Computed values

CoFeGaTi in F4̄3m / PBE / D_calc: 7.87 g/cm^3 / E_hull (compound itself excluded from the hull): -33 meV/atom / E_coh per atom: 4.93 eV per atom / density of states at the Fermi level: 0.11 per eV per atom